Q: What does G0W0@r²SCAN give for C6O2F4 in P21/c (gap: G0W0)?
A: The computed least direct gap by G0W0, before the exciton is 4.38 eV.